CsF3Na2 (space group Immm), (010) facet, 6.9 Å film
functional: HSE12s
conduction band minimum below the vacuum level: 0.88 eV

In2TiO3 (space group Pnma), (100) surface, 12.0 Å film
functional: HSE06 hybrid DFT
conduction band minimum below the vacuum level: 3.05 eV

Al2As5B2In (space group R3m), (11-20) facet, 7.6 Å film
functional: r²SCAN+D3(BJ)
conduction band minimum below the vacuum level: 4.26 eV

CdI2, Hg substituting for Cd in a sheet, 1 in 12
functional: rev-vdW-DF2
conduction band minimum below the vacuum level: 4.64 eV

Ag2Ca3F8 (space group P2/m), (100) facet, 6.7 Å film
functional: r2SCAN meta-GGA
conduction band minimum below the vacuum level: 3.45 eV

ordered Ga0.5Al0.5Sb (space group Pmn21), (100) facet, 13.0 Å film
functional: rev-vdW-DF2
conduction band minimum below the vacuum level: 4.10 eV

PtSe4Te, neutral Pt antisite on the Se site (PtSe) (next to 2 Pt and 1 Te) in a sheet, 36-atom cell
functional: DFT (PBEsol)
remark: doubtful
conduction band minimum below the vacuum level: 4.58 eV

Pb2SnSSe2 (space group Imm2), (100) surface, 8.5 Å film
functional: HSEsol
conduction band minimum below the vacuum level: 3.45 eV

AgGaS3Zn (space group Cm), (010) facet, 9.5 Å film
functional: DFT-LDA
conduction band minimum below the vacuum level: 4.38 eV

NiSiZr (space group P63mc), (11-20) facet, 4.0 Å film
functional: HSE06 hybrid DFT
remark: doubtful
conduction band minimum below the vacuum level: 3.91 eV

barium trisulfide (space group Aea2), (100) facet, 13.7 Å film
functional: r²SCAN+SOC
conduction band minimum below the vacuum level: 3.03 eV

magnesium titanium trioxide (space group P-1), (001) facet, 10.1 Å film
functional: HSE06 hybrid DFT
conduction band minimum below the vacuum level: 2.81 eV

ordered In0.2Al0.8P (space group I-4), (100) facet, 4.4 Å film
functional: rMS-RPBEl
conduction band minimum below the vacuum level: 4.56 eV

CdCl6InRb (space group P312), (11-20) facet, 6.7 Å film
functional: N12
conduction band minimum below the vacuum level: 3.99 eV

Hf3S3Se2Te, neutral Te antisite on the S site (TeS) in a sheet, 36-atom cell
functional: DFT (PBEsol)
conduction band minimum below the vacuum level: 5.01 eV

arsenopyrite-type rhodium diphosphide, (100) facet, 10.6 Å film
functional: optB88-vdW
conduction band minimum below the vacuum level: 5.32 eV

AsGaInN (space group R3m), (11-20) facet, 9.3 Å film
functional: TM
conduction band minimum below the vacuum level: 4.49 eV

ordered CdSe0.6Te0.4 (space group I-4m2), (100) facet, 6.6 Å film
functional: DFT-LDA
conduction band minimum below the vacuum level: 4.31 eV

ordered Rb0.8K0.2I (space group I4/mmm), (110) facet, 14.5 Å film
functional: r2SCAN meta-GGA
conduction band minimum below the vacuum level: 1.30 eV

bismuth orthoniobate (space group Cmc21), (110) facet, 3.8 Å film
functional: DFT-LDA
conduction band minimum below the vacuum level: 4.32 eV

SSeW (space group Pnma), 2D sheet, 1 layer
functional: rev-vdW-DF2
conduction band minimum below the vacuum level: 3.78 eV

AsGa2In2N3 (space group Cm), (010) facet, 5.1 Å film
functional: HSE06 hybrid DFT
conduction band minimum below the vacuum level: 4.25 eV

NiPt2Si3Ti3 (space group P3m1), (11-20) facet, 8.1 Å film
functional: HSE06 hybrid DFT
conduction band minimum below the vacuum level: 3.82 eV

Al2Mg2S2Se3, neutral vacancy on the Se sublattice (VSe) (3-fold site) in a sheet, 36-atom cell
functional: DFT (PBEsol)
conduction band minimum below the vacuum level: 4.49 eV

InSbTe2 (space group R3m), (11-20) facet, 10.7 Å film
functional: vdW-DF-cx
conduction band minimum below the vacuum level: 4.09 eV

NbRhSe2Te2 (space group Pm), 2D sheet, 1 layer
functional: rev-vdW-DF2
remark: doubtful
conduction band minimum below the vacuum level: 4.93 eV

BaCuAs (space group P213), (001) surface, 6.6 Å film
functional: DFT-LDA
conduction band minimum below the vacuum level: 2.49 eV

AsBi3Se3 (space group P21/m), (010) facet, 4.2 Å film
functional: DFT-LDA
conduction band minimum below the vacuum level: 4.28 eV

F7In3Se, Br incorporated on the F sublattice (BrF) (site 1 of 3) in a sheet, 1 in 21
functional: r2SCAN meta-GGA
remark: doubtful
conduction band minimum below the vacuum level: 4.14 eV

CaMg2S3 (space group P-3m1), (10-10) facet, 9.8 Å film
functional: HSE06 hybrid DFT
conduction band minimum below the vacuum level: 3.20 eV

B4 magnesium monosulfide, (11-20) facet, 10.1 Å film
functional: HSE06 hybrid DFT
conduction band minimum below the vacuum level: 2.63 eV

strontium dioxide (space group Immm), (110) facet, 9.1 Å film
functional: r2SCAN meta-GGA
conduction band minimum below the vacuum level: 1.22 eV